Simulation summary

crystal  system  functional  remark  result
α-cristobalite SiO2(101) surface with a single-silanol density of 4.9 nm⁻²  reaction O-Sb(OEt)2* + H → O-Sb(OEt)(OCHMe)* + H2 (hydrogen abstraction by a radical; following O-H* + Sb(OEt)3 → O-Sb(OEt)2* + EtOH; the grafted Sb is bonded to one O of the surface), 1.63 nm² cell  HSE06-D3(BJ)//r2SCAN+rVV10  not checked against measurements  activation energy from the adsorbed state 0.07 eV; ΔE‡ measured from the infinitely separated reactants 0.11 eV; reverse reaction barrier relative to the adsorbed product state 0.49 eV; overall barrier height, largest energy difference between any state and a later, higher one, counting desorption 0.11 eV
hydroxylated α-Al2O3(0001), with 15.3 bridging OH per nm²  reaction O-H* + O-Si(OH)3* → (O)2Si(OH)2* + H2O (condensation; following O-H* + SiCl4 → O-SiCl3* + HCl and then O-SiCl3* + H2O → O-SiCl2(OH)* + HCl and then O-SiCl2(OH)* + H2O → O-SiCl(OH)2* + HCl and then O-SiCl(OH)2* + H2O → O-Si(OH)3* + HCl; the grafted Si is bonded to one O of the surface), 1.37 nm² cell  rev-vdW-DF2//r2SCAN+rVV10  not checked against measurements  activation energy 1.22 eV; reverse barrier height measured from the adsorbed product state 0.57 eV; largest energy rise from any state to any later state along the reaction coordinate, including product desorption 1.25 eV
clean InP(110)  etch step *InCl + Cl2(g) → *InCl-Cl + Cl (on 1 P), where Cl is shared with In (Cl2 splitting its Cl-Cl bond; once the site has reacted with 1 Cl2), 1.47 nm² cell  ωB97M-V//r2SCAN+rVV10  not checked against measurements; a barrierless path may exist; a higher saddle may lie on the way; a lower path may exist; the saddle covers only a later part of the step  activation barrier from the start of the path 0.57 eV; relative energy of the transition state, with the separated reactants as zero -2.33 eV
Ge(100)-(2×1), with one OH and one H on each dimer, and every OH on the same side of the row  etch step (*Ge)2(*GeH)Ge(OH) + HBr(g) → (*Ge)2(*GeH)GeBr + H2O(g) (HBr replacing OH), at the Ge that starts bonded to O at 1.80, Ge at 2.44, Ge at 2.45 and Ge at 2.52 Å, whose 1.80 Å bond breaks, 1.28 nm² cell  r2SCAN+rVV10  this method missed its lab check on barriers; a higher saddle may lie on the way; a proton is already shared or passed in the adsorbed state; the saddle covers only a later part of the step  activation energy from the adsorbed state 0.18 eV
hydroxylated anatase TiO2(001) (4.7 terminal OH nm⁻²)  reaction O-H* + O-Ti(NEt2)3* → (O)2Ti(NEt2)2* + HNEt2 (later ligand exchange; following O-H* + Ti(NEt2)4 → O-Ti(NEt2)3* + HNEt2; the grafted Ti is bonded to one O of the surface), 1.28 nm² cell  RPBE//r2SCAN+rVV10  r2SCAN+rVV10 missed its lab check on barriers; may be largely strain; the forward barrier counts from a state in which a bond has already changed  activation barrier from an intermediate 0.39 eV; reverse barrier from an intermediate 0.33 eV; overall barrier height, largest energy difference between any state and a later, higher one, counting desorption 0.43 eV
hydroxylated monoclinic HfO2(-111), with 2.3 terminal OH, 2.3 bridging OH and 2.3 H2O per nm²  reaction O-H* + Hf(NMe2)4 → O-Hf(NMe2)3* + HNMe2 (first ligand exchange), 1.31 nm² cell  r2SCAN+rVV10  this method missed its lab check on barriers; a barrierless path may exist  activation energy from the adsorbed state 0.01 eV; energy of the activated complex with the isolated reactants taken as zero -1.86 eV; reverse barrier height measured from the adsorbed product state 1.13 eV
otherwise H-covered Si(001)-(2×1) with SB steps (nonrebonded)  reaction Si3H8(g) → SiH(SiH3)2* + H* (dissociative adsorption) at two neighbouring atoms of a step's edge (bare Si and bare Si), 4.73 nm² cell  HSE06-D3(BJ)//r2SCAN+rVV10  r2SCAN+rVV10 missed its lab check on barriers; a spin crossing wasn't calculated; its electronic state is in doubt  activation energy from the adsorbed state 0.56 eV; ΔE‡ measured from the infinitely separated reactants -0.19 eV; reverse barrier from an intermediate 2.61 eV; ΔE‡_overall, largest rise from any state to a subsequent one 0.56 eV
(-111) surface of HfF4  ligand transfer F* + SiCl2(CH3)2 → Cl* + SiFCl(CH3)2, which hands Cl to a top Hf atom (originally bonded to 6 F), 1.78 nm² cell  r2SCAN+rVV10  this method missed its lab check on barriers  activation energy from the adsorbed state 0.51 eV; relative energy of the transition state, with the separated reactants as zero -0.15 eV; activation energy of the reverse reaction, measured from the adsorbed products 0.44 eV
H-passivated InN(000-1)  reaction Ga(C2H5)3(g) + H* → Ga(C2H5)2* + C2H6(g) (exchange with a surface group; the molecule's C atom bonds to the surface group's H atom, and the rest of the molecule stays on the surface) at a surface N atom, H on three top atoms in four, 1.30 nm² cell  RPBE//r2SCAN+rVV10  not checked against measurements  activation energy from the adsorbed state 1.29 eV; ΔE‡ measured from the infinitely separated reactants 1.05 eV; reverse reaction barrier relative to the adsorbed product state 1.13 eV
(2×1) Si0.5Ge0.5(100) with one hydrogen atom chemisorbed on each atom of the surface dimers  etch step (*Ge)2(*SiH)Ge• + SF6(g) → (*Ge)2(*SiH)GeF + SF5(g) (the dangling bond taking F from SF6), 1.22 nm² cell  HSE06-D3(BJ)//r2SCAN+rVV10 with a ωB97M-V cluster correction  r2SCAN+rVV10 missed its lab check on barriers; one random arrangement of the alloy; semilocal DFT tends to lower or remove radicals' barriers  activation energy from the adsorbed state 0.88 eV; transition-state energy minus the sum of the isolated reactant energies 0.65 eV; activation energy of the reverse reaction starting from the adsorbed products 1.37 eV; overall activation barrier including desorption (largest uphill energy difference from any state to a later one) 0.88 eV
β-phase Si3N4(0001) at coverages of 6.0 NH2 nm⁻² and 6.0 NH nm⁻²  reaction Al-N-H* + Ti(NMe2)4 → Al-N-Ti(NMe2)3* + HNMe2 (next cycle's ligand exchange; following N-H* + AlMe3 → N-AlMe2* + CH4 and then N-AlMe2* + NH3 → N-AlMe(NH2)* + CH4 and then N-AlMe(NH2)* + NH3 → N-Al(NH2)2* + CH4; the grafted Al is bonded to one N and two NH2 of the surface), 1.50 nm² cell  rev-vdW-DF2//r2SCAN+rVV10  r2SCAN+rVV10 missed its lab check on barriers  activation energy from the adsorbed state 0.63 eV; energy of the activated complex with the isolated reactants taken as zero -0.06 eV; reverse barrier height measured from the adsorbed product state 0.57 eV; largest energy rise from any state to any later state along the reaction coordinate, including product desorption 0.63 eV
bare Au(111) facet  reaction WCl5 → WCl4* + Cl* (dissociative adsorption), 1.16 nm² cell  r2SCAN+rVV10  this method missed its lab check on barriers  activation energy from the adsorbed state 0.48 eV; ΔE‡ measured from the infinitely separated reactants -0.75 eV; barrier for the reverse reaction 0.24 eV; ΔE‡_overall, largest rise from any state to a subsequent one 0.48 eV